r2SCAN gives the Li2PtSb(110) surface (F-43m, cubic) (film 18.0 angstroms in thickness) a density of states N(E) averaged over approximately E_F ± 0.2 eV of 0.297 states/eV per atom.